Computed values

orthorhombic PtSi2 (Pnnm, orthorhombic) was studied in DFT-r2SCAN, where its average volume per atom equals 16.0 Å³/atom.